harmonic transition-state theory on optB88-vdW//rev-vdW-DF2 run on reaction Ru(tmm)* → Ru(CH2C(CH)CH2)* + H* on Ru(10-11), tmm: trimethylenemethane (remark: the same calculation in rev-vdW-DF2 missed its lab check on barriers) finished: base-10 logarithm of the forward reaction rate constant in s⁻¹ at 200 °C = 9.2, base-10 logarithm of the forward reaction rate constant in s⁻¹ at 300 °C = 9.9, base-10 logarithm of the forward reaction rate constant in s⁻¹ at 400 °C = 10.4, common logarithm of the rate constant of the back reaction in s⁻¹ per site, at 300 °C and unit coverages = 7.4
harmonic transition-state theory on RPBE//rev-vdW-DF2 run on decomposition of adsorbed Mo(C2H5)Cl3 to adsorbed MoCl3 and adsorbed C2H5 on the Mo(110) surface (remark: a bond is so stretched that an adsorbate may be little more than its pieces; only an estimate, as no saddle converged) finished: base-10 logarithm of the forward reaction rate constant in s⁻¹ at 200 °C = 9.9, base-10 logarithm of the forward reaction rate constant in s⁻¹ at 300 °C = 10.4, base-10 logarithm of the forward reaction rate constant in s⁻¹ at 400 °C = 10.8
harmonic transition-state theory on optB88-vdW//rev-vdW-DF2 run on the reaction SiH2OC(CH3)(CHC(CH3)(O))* → acac* + SiH2* on Ir(111), acac: acetylacetonate (remark: the same calculation in rev-vdW-DF2 missed its lab check on barriers; a pose with a barely broken bond is lower; only an estimate, as no saddle converged; further bonds break past the saddle) finished: base-10 logarithm of the forward reaction rate constant in s⁻¹ at 200 °C = 11.4, base-10 logarithm of the forward reaction rate constant in s⁻¹ at 300 °C = 11.7, base-10 logarithm of the forward reaction rate constant in s⁻¹ at 400 °C = 11.9
harmonic transition-state theory on optB88-vdW//rev-vdW-DF2 run on the reaction Al(CH3)* + H* → Al* + CH4* on Rh(111) (remark: the same calculation in rev-vdW-DF2 missed its lab check on barriers) finished: log10 of the forward rate constant in site⁻¹ s⁻¹ at 200 °C and unit coverages = -4.8, log10 of the forward rate constant in site⁻¹ s⁻¹ at 300 °C and unit coverages = -1.8, log10 of the forward rate constant in site⁻¹ s⁻¹ at 400 °C and unit coverages = 0.4, common logarithm of the rate constant of the back reaction in s⁻¹ per site, at 300 °C and unit coverages = 2.1
harmonic transition-state theory on r2SCAN+rVV10//rev-vdW-DF2 run on elementary step CH3CH(CH3)NCH2* → CH3CH(CH3)NCH* + H* at the Ni/Si-terminated (111) surface of NiSi (remark: the same calculation in rev-vdW-DF2 missed its lab check on barriers) finished: base-10 logarithm of the forward reaction rate constant in s⁻¹ at 200 °C = 6.2, base-10 logarithm of the forward reaction rate constant in s⁻¹ at 300 °C = 7.5, base-10 logarithm of the forward reaction rate constant in s⁻¹ at 400 °C = 8.4, common logarithm of the rate constant of the back reaction in s⁻¹ per site, at 300 °C and unit coverages = 6.3, reactive sticking coefficient at 300 °C (log10) = 0.0